Calculations on CH3OH* dissociation to CH2OH* and H* on the Ru(0001) surface with 1.3 preadsorbed EtCp ligands per nm² (slab area 1.59 × 10⁻¹⁴ cm² per cell) with RPBE//rev-vdW-DF2 yield an energy barrier for the surface reaction from the adsorbed initial state of 1.05 eV and a reverse reaction barrier with respect to separately adsorbed products of 0.63 eV. Calculations on a Si dangling bond (backed by three Si, a centre of the Pb family) near the interface of SiO2 on Si0.75Ge0.25(110) pseudomorphic to Si (0.9 Å into the Si0.75Ge0.25 from interface 1, total charge 0, reaction: Si• + H2 → Si-H + H) with HISS (remark: one path at one site in one model; the released atom ends up bonded, not free; the reactants have a lower arrangement; the products have a lower arrangement; the same calculation in HSE06 missed its lab check) yield a total-energy change from initial to final state of 0.16 eV. With ωB97M-V/SMD//B3LYP-D4, we obtain for transition state 2 of the aqueous Si(NHSiH3)2(NH2)-NH2 + H3PO4 reaction (Si-N cleavage, silicon nitride cluster model) (3 further explicit waters, etchant at 1 mol/L, associative path; at this point: Si-N breaks) a Wiberg bond order (WBO) of the silicon–nitrogen bond to the leaving group of 0.12, an IAO atomic charge at the Si centre of 1.80 e and an IAO charge q(N) of the leaving atom of -0.86 e. Calculations on bis(ethylcyclopentadienyl)ruthenium adsorbed on a full inhibitor layer of methanesulfonic acid (bound by MeSO3H + OH* → CH3SO3* + H2O; 3.4 per nm²) on OH-terminated amorphous SiO2 (4.1 OH nm⁻²) (1.45 nm² of surface per supercell) with transition-state theory on optB88-vdW//r2SCAN+rVV10 (remark: not checked against measurements; one patch of a glass that a learned potential made; the slab has a lower form; with estimated vibrations) yield an Arrhenius activation energy for molecular desorption (250 °C) of 0.88 eV, a lg(k_des/s⁻¹), molecular desorption, T = 150 °C of 7.7, a lg(k_des/s⁻¹), molecular desorption, T = 250 °C of 9.7 and a lg(k_des/s⁻¹), molecular desorption, T = 350 °C of 11.1. With r2SCAN, we obtain for alpha′-Ag3In (Pm-3m) (remark: not checked against measurements) a Sharvin conductance per unit area through the (001) plane of 0.793 ×10¹⁵ S/m², a Sharvin conductance per unit area through the (110) plane of 0.844 ×10¹⁵ S/m², a Sharvin conductance per unit area through the (111) plane of 0.829 ×10¹⁵ S/m² and a direction-averaged specific Sharvin conductance of 0.823 ×10¹⁵ S/m². Calculations on gaseous GeH2Br2 with PBE0-D3(BJ) yield a R(Ge-H), central atom-ligand of 1.520 Å, a R(Ge-Br), central atom-ligand of 2.291 Å, an intrinsic atomic orbital (IAO) charge of the central Ge atom of 0.63 e and a q(Ge) of the central atom from Bader analysis of 1.52 e. With r2SCAN+rVV10, we obtain for SiMe3(NMe2) adsorbed on bare rutile TiO2(110) (molecular adsorbate, areal density 0.87 nm⁻²) (remark: not checked against measurements; depends on the slab's thickness) an electronic adsorption energy ΔE_ads, exothermic negative of -1.17 eV. Calculations on the band of the antisymmetric Si-H stretch of SiH3 bonded to Si (one mode per cell) at the reacting site after the step Si2H6(g) → Si2H5* + H* (at the two atoms of one dimer (bare Si and bare Si)) on clean Si0.25Ge0.75(001)-2×1 (computational cell 2.5 nm² in area) with PBEsol (remark: not checked against measurements; the product may have lower forms) yield an IR band intensity per simulation cell (electric field along the surface normal) of 25 km/mol.